| Formula | Space group | System | Functional | Result |
|---|---|---|---|---|
| Ag2CuSn | P3m1 | under 20 GPa | r2SCAN+rVV10 | average DOS within approximately ±0.2 eV of the Fermi level 0.281 states/eV per atom; average electron speed at the Fermi level 9.793 10⁵ m/s |
| Mn6IrNiN2 | Fm-3m | - | PBE | average DOS within approximately ±0.2 eV of the Fermi level 1.071 states/eV per atom; spin polarization around the Fermi energy 28.42 %; maximum local spin moment 2.439 μ_B |
| 1T-TiTe2 | P-3m1 | (0001)-plane biaxial strain: +3% | PBE+D3(BJ) | average DOS within approximately ±0.2 eV of the Fermi level 0.478 states/eV per atom; average electron speed at the Fermi level 3.958 10⁵ m/s; strain energy 13.35 meV per atom; average in-plane stress (tensile positive) 2.672 GPa |
| TiWRuCu | P4mm | at the lattice parameters of TiWAgCu | LAK | average DOS within approximately ±0.2 eV of the Fermi level 0.567 states/eV per atom; average electron speed at the Fermi level 3.590 10⁵ m/s |